Calculated properties

amorphous indium-zinc oxide (1:5 In:Zn), O atom (bonded to 4 Zn; 3.21 Å from the defect) (the higher in coupling of 2 such) at an O vacancy (charge 0; the missing O was bonded to 4 Zn; nearest metals Zn at 1.7 Å, Zn at 1.9 Å, Zn at 2.1 Å, Zn at 2.8 Å and Zn at 2.9 Å)
functional: LAK on r2SCAN geometries
remark: such values missed their lab check; a learned potential made the glass; it may ionize in a larger cell
quadrupole coupling C_Q of ¹⁷O: 1.52 MHz